First-principles data

Formula	Case	Theory	Remark	Result
amorphous In-Zn oxide (In:Zn = 1:2)	O atom (bonded to 2 In and 2 Zn at 2.01 to 2.23 Å), defect-free, quenched sample 4	r²SCAN with semicore states	such values missed their lab check; a learned potential made the glass	nuclear quadrupole coupling constant C_Q of ¹⁷O -2.30 MHz
a-InGaZnO (In:Ga:Zn = 1:2:1)	O atom (bonded to 1 In, 2 Ga and 1 Zn; 3.41 Å from the defect) at an O vacancy (charge 0; the missing O was bonded to 1 In and 2 Ga; nearest metals Ga at 1.6 Å, In at 1.9 Å, Ga at 2.4 Å, Zn at 2.8 Å and In at 3.6 Å)	LAK on r²SCAN geometries	such values missed their lab check; a learned potential made the glass	nuclear quadrupole coupling constant C_Q of ¹⁷O -2.69 MHz
a-GaZnO (Ga:Zn = 1:5)	O atom (bonded to 4 Zn; 4.00 Å from the defect) at interstitial H (charge +1; as a hydroxyl; nearest metals Zn at 2.4 Å, Ga at 2.5 Å, Zn at 2.6 Å, Zn at 2.6 Å and Zn at 2.8 Å)	LAK on r²SCAN geometries	such values missed their lab check; a learned potential made the glass; includes a lasting rearrangement of the glass	nuclear quadrupole coupling constant C_Q of ¹⁷O -1.69 MHz
a-GaZnO (Ga:Zn = 2:1)	O atom (bonded to 3 Ga; 2.48 Å from the defect) at interstitial H (charge -1; as H on metal; nearest metals Ga at 1.6 Å, Zn at 2.1 Å, Ga at 2.3 Å, Ga at 2.9 Å and Ga at 3.1 Å)	HSE06 on r²SCAN geometries	such values missed their lab check; a learned potential made the glass; usually not the lowest form at this charge; includes a lasting rearrangement of the glass	nuclear quadrupole coupling constant C_Q of ¹⁷O -4.64 MHz
a-InGaZnO (In:Ga:Zn = 3:2:1)	O atom (neighbours Zn at 1.94 Å (which has 4 O), Zn at 1.95 Å (4 O), In at 2.15 Å (4 O), In at 2.46 Å (6 O); 2.62 Å from the defect) at an O vacancy holding one H (charge -1; as H on metal; the missing O was bonded to 1 In, 1 Ga and 1 Zn; nearest metals Zn at 1.9 Å, Ga at 1.9 Å, In at 2.2 Å, Ga at 3.2 Å and In at 3.7 Å)	LAK on r²SCAN geometries	such values missed their lab check; a learned potential made the glass; metals trap two of the electrons, and in HSE06 such forms are almost never as stable as charge +1	nuclear quadrupole coupling constant C_Q of ¹⁷O 2.94 MHz; electric field gradient asymmetry parameter 0.24
amorphous In-Ga-Zn oxide (In:Ga:Zn = 1:4:1)	O atom (bonded to 2 Ga and 1 Zn; 3.27 Å from the defect) at an O vacancy (charge 0; the missing O was bonded to 1 In, 2 Ga and 1 Zn; nearest metals Ga at 1.5 Å, Zn at 1.7 Å, Ga at 2.3 Å, In at 2.3 Å and Ga at 3.5 Å)	LAK on r²SCAN geometries	such values missed their lab check; a learned potential made the glass	nuclear quadrupole coupling constant C_Q of ¹⁷O 4.89 MHz
a-InGaZnO (In:Ga:Zn = 2:3:1)	O atom (bonded to 1 In and 2 Ga; 2.71 Å from the defect) at an O vacancy (charge +2; the missing O was bonded to 1 In, 2 Ga and 1 Zn; nearest metals In at 2.0 Å, Ga at 2.0 Å, Zn at 2.2 Å, Ga at 2.4 Å and Ga at 3.4 Å)	HSE06 on r²SCAN geometries	such values missed their lab check; a learned potential made the glass; includes a lasting rearrangement of the glass	nuclear quadrupole coupling constant C_Q of ¹⁷O 5.08 MHz
amorphous form of InGaZnO4	O atom (neighbours Ga at 1.85 Å (which has 4 O), Zn at 1.99 Å (4 O), Zn at 2.00 Å (4 O), In at 2.44 Å (5 O); 1.94 Å from the defect) at an O vacancy (charge +2; the missing O was bonded to 1 In and 2 Zn; nearest metals Zn at 2.0 Å, In at 2.2 Å, Zn at 2.4 Å, Ga at 2.7 Å and Ga at 2.7 Å)	HSE06 on r²SCAN geometries	such values missed their lab check; a learned potential made the glass	nuclear quadrupole coupling constant C_Q of ¹⁷O -1.60 MHz; electric field gradient asymmetry parameter 0.31
a-InZnO (In:Zn = 5:1)	O atom (bonded to 3 In; 3.32 Å from the defect) at an O vacancy holding two H (charge +2; as one H on metal and a hydroxyl; the missing O was bonded to 2 In and 1 Zn; nearest metals Zn at 1.8 Å, In at 2.2 Å, In at 2.5 Å, In at 3.4 Å and In at 3.4 Å)	LAK on r²SCAN geometries	such values missed their lab check; a learned potential made the glass; the sign means little, as η is near 1	nuclear quadrupole coupling constant C_Q of ¹⁷O -3.81 MHz
amorphous In-Ga oxide (In:Ga = 1:2)	O atom (bonded to 2 In and 2 Ga; 2.81 Å from the defect) at an O vacancy (charge 0; the missing O was bonded to 2 In and 1 Ga; nearest metals Ga at 1.5 Å, In at 1.8 Å, In at 2.3 Å, Ga at 3.4 Å and Ga at 3.4 Å)	LAK on r²SCAN geometries	such values missed their lab check; a learned potential made the glass	nuclear quadrupole coupling constant C_Q of ¹⁷O 5.15 MHz
amorphous Ga-Zn oxide (Ga:Zn = 5:1)	O atom (bonded to 2 Ga and 1 Zn; 3.94 Å from the defect) at an O vacancy holding two H (charge +2; as one H on metal and a hydroxyl; the missing O was bonded to 3 Ga; nearest metals Ga at 1.8 Å, Ga at 2.0 Å, Ga at 2.2 Å, Ga at 3.1 Å and Zn at 3.6 Å)	HSE06 on r²SCAN geometries	such values missed their lab check; a learned potential made the glass	nuclear quadrupole coupling constant C_Q of ¹⁷O 5.44 MHz
a-InGaZnO (In:Ga:Zn = 1:3:2)	O atom (bonded to 2 In, 1 Ga and 1 Zn; 4.00 Å from the defect) at interstitial H (charge -1; as a hydroxyl; nearest metals Ga at 2.4 Å, Ga at 2.7 Å, Ga at 2.7 Å, Zn at 2.7 Å and Zn at 2.7 Å)	LAK on r²SCAN geometries	such values missed their lab check; a learned potential made the glass; metals trap two of the electrons, and in HSE06 such forms are almost never as stable as charge +1; includes a lasting rearrangement of the glass	nuclear quadrupole coupling constant C_Q of ¹⁷O -2.77 MHz
amorphous In-Ga oxide (In:Ga = 1:1)	O atom (bonded to 2 In and 1 Ga at 1.83 to 2.16 Å), defect-free, quenched sample 7	LAK on r²SCAN geometries	such values missed their lab check; a learned potential made the glass	nuclear quadrupole coupling constant C_Q of ¹⁷O 5.74 MHz
a-InGaZnO (In:Ga:Zn = 5:1:6)	O atom (bonded to 2 In and 2 Zn; 3.96 Å from the defect) at interstitial H (charge -1; as H on metal; nearest metals In at 1.9 Å, In at 2.1 Å, Zn at 2.7 Å, Zn at 2.9 Å and In at 3.1 Å)	HSE06 on r²SCAN geometries	such values missed their lab check; a learned potential made the glass; usually not the lowest form at this charge	nuclear quadrupole coupling constant C_Q of ¹⁷O 3.34 MHz
a-GaZnO (Ga:Zn = 1:1)	O atom (bonded to 1 Ga and 2 Zn; 2.93 Å from the defect) at an O vacancy holding two H (charge +2; as one H on metal and a hydroxyl; the missing O was bonded to 1 Ga and 2 Zn; nearest metals Ga at 1.7 Å, Zn at 2.1 Å, Zn at 2.1 Å, Zn at 2.9 Å and Zn at 3.8 Å)	HSE06 on r²SCAN geometries	such values missed their lab check; a learned potential made the glass	nuclear quadrupole coupling constant C_Q of ¹⁷O 5.01 MHz
amorphous In-Ga oxide (In:Ga = 2:1)	O atom (bonded to 3 In and 1 Ga; 2.59 Å from the defect) (the higher in coupling of 2 such) at an O vacancy holding two H (charge 0; as two H on metals; the missing O was bonded to 1 In and 2 Ga; nearest metals Ga at 1.9 Å, Ga at 2.0 Å, In at 2.5 Å, In at 3.1 Å and In at 3.3 Å)	r2SCAN meta-GGA	such values missed their lab check; a learned potential made the glass	nuclear quadrupole coupling constant C_Q of ¹⁷O 1.46 MHz; electric field gradient asymmetry parameter 0.46